Calculated properties

- gaseous PtHMe3⁺, doublet, cation of: hydridotrimethylplatinum: ωB97X-D3(BJ) min. Hirshfeld spin on one Me ligand 0.09, highest Hirshfeld-integrated spin density on a single methyl ligand 0.47
- vapor-phase conversion of TaBr5 and SiH2Cl2 into TaBr4Cl and SiH2BrCl by exchange of ligands: transition-state theory with Eckart tunneling on PBE0-D3(BJ)//ωB97X-D3(BJ) (remark: not checked against measurements) log10 k_HPL at 100 °C (k in cm³/molecule/s) -23.7, log10 k_HPL at 200 °C (k in cm³/molecule/s) -21.9, log10 k_HPL at 300 °C (k in cm³/molecule/s) -20.7, log10 k_HPL at 400 °C (k in cm³/molecule/s) -19.8
- gas-phase oxidative addition Ru(C2H5)Cp(CO) + HCl → RuH(C2H5)CpCl(CO): ωB97X-D3(BJ) (remark: a species has a lower, rearranged form) Hirshfeld charge at the Ru center of the product 0.38 e
- bare Ru(0001), acetylacetone (enol) adsorbed, 1.01 nm² cell: transition-state theory on optB88-vdW//r2SCAN+rVV10 (remark: not checked against measurements) Arrhenius E_des for intact molecular desorption at 250 °C 1.55 eV, log10 of the rate coefficient for molecular desorption in s⁻¹ at 150 °C 1.5, log10 of the rate coefficient for molecular desorption in s⁻¹ at 250 °C 5.1, log10 of the rate coefficient for molecular desorption in s⁻¹ at 350 °C 7.5, log10 of the rate coefficient for molecular desorption in s⁻¹ at 450 °C 9.2
- gas-phase dissociative ionization e⁻ + TiCp(OH)2 → TiCp(OH) + OH⁺ + 2 e⁻: PBE0-D3(BJ)//ωB97X-D3(BJ) (remark: not checked against measurements) 0 K thermochemical threshold energy 17.69 eV
- gaseous InMe(OMe), name: methoxo(methyl)indium: CCSD(T)//ωB97X-D3(BJ) (remark: not checked against measurements) vertical ionization energy 7.47 eV, adiabatic ionization energy 6.59 eV, electron affinity at the fixed neutral geometry 1.41 eV, adiabatic electron affinity E_ea 1.79 eV, VDE of the anion 2.08 eV
- ZnTe [F-43m], Frank partial of interstitial type, Burgers vector 1/3⟨111⟩, line along ⟨110⟩, fault plane (111), lowest core structure found, dipole array with cores 22 Å apart: r²SCAN (remark: not checked against measurements) shortest Zn-Te bond length at the Zn core 2.58 Å, length of the most extended zinc–tellurium bond at the zinc core 2.80 Å, d(Zn-Zn) at the Zn core 2.35 Å
- amorphous In-Ga-Zn-O (In:Ga:Zn = 3:1:2), 12 O atoms (those within 4 Å of the defect) at an O vacancy (charge +2; the missing O was bonded to 2 In and 1 Ga; nearest metals Ga at 2.4 Å, In at 2.6 Å, Ga at 3.2 Å, In at 3.3 Å and Zn at 3.4 Å): r²SCAN (remark: not checked against measurements; a learned potential made the glass; without the cell's charged background, about 0.2 eV higher per unit of positive charge) initial-state contribution to the mean oxygen 1s binding-energy shift from the same atoms in the absence of the defect 0.21 eV